{"compound": "zircon-type lutetium(III) phosphate", "space_group": "I4_1/amd, no. 141", "system": "gap: G0W0", "method": "the Bethe-Salpeter equation (on r2SCAN's bands)", "BSE binding energy of the lowest singlet exciton [eV]": 2.643, "splitting between the lowest singlet and the first non-dark singlet [meV]": 0.000, "singlet–triplet energy gap ΔE_ST [meV]": 451.6}
{"compound": "cesium hexachloroselenate(IV) (Cs2SeCl6)", "space_group": "Fm-3m, no. 225", "method": "the Bethe-Salpeter equation (on r2SCAN's bands)", "BSE binding energy of the lowest singlet exciton [eV]": 1.013, "splitting between the lowest singlet and the lowest bright exciton [meV]": 155, "total oscillator strength of the lowest bright exciton [per nm³]": 1.42, "singlet–triplet energy gap ΔE_ST [meV]": 973.9}
{"compound": "ZrSCl6", "space_group": "P-1, no. 2", "method": "the Bethe-Salpeter equation (on r2SCAN's bands)", "BSE binding energy of the lowest singlet exciton [eV]": 2.128, "offset of the lowest optically bright exciton above S_1 [meV]": 1262, "total oscillator strength of the lowest bright exciton [per nm³]": 0.28, "lowest bright exciton oscillator strength for optimally polarised light [per nm³]": 0.8, "singlet–triplet energy gap ΔE_ST [meV]": 758.4}
{"compound": "Na6HSe2Cl", "space_group": "Fm-3m, no. 225", "method": "the Bethe-Salpeter equation (on r2SCAN's bands)", "BSE binding energy of the lowest singlet exciton [eV]": 0.847, "splitting between the lowest singlet and the lowest bright exciton [meV]": 0.000, "splitting between the lowest singlet and the first non-dark singlet [meV]": 0.000, "total oscillator strength of the lowest bright exciton [per nm³]": 11.20, "lowest bright exciton oscillator strength for optimally polarised light [per nm³]": 11.2, "singlet–triplet energy gap ΔE_ST [meV]": 249.9}
{"compound": "In2ZrCl6", "space_group": "Fm-3m", "method": "the Bethe-Salpeter equation (on r2SCAN's bands)", "BSE binding energy of the lowest singlet exciton [eV]": 0.649, "splitting between the lowest singlet and the lowest bright exciton [meV]": 220, "total oscillator strength of the lowest bright exciton [per nm³]": 0.60, "singlet–triplet energy gap ΔE_ST [meV]": 61.5}
{"compound": "cubic perovskite rubidium calcium trichloride", "method": "the Bethe-Salpeter equation (on r2SCAN's bands)", "BSE binding energy of the lowest singlet exciton [eV]": 1.047, "splitting between the lowest singlet and the first non-dark singlet [meV]": 37}
{"compound": "AlGaO3", "space_group": "R-3, no. 148", "method": "the Bethe-Salpeter equation (on r2SCAN's bands)", "BSE binding energy of the lowest singlet exciton [eV]": 0.378, "splitting between the lowest singlet and the lowest bright exciton [meV]": 0.000, "total oscillator strength of the lowest bright exciton [per nm³]": 1.02, "lowest bright exciton oscillator strength for optimally polarised light [per nm³]": 3.1, "singlet–triplet energy gap ΔE_ST [meV]": 58.4}
{"compound": "P4O6", "space_group": "P21/m", "system": "gap: G0W0", "method": "the Bethe-Salpeter equation (on r2SCAN's bands)", "BSE binding energy of the lowest singlet exciton [eV]": 1.266, "splitting between the lowest singlet and the first non-dark singlet [meV]": 0.000, "singlet–triplet energy gap ΔE_ST [meV]": 881.5}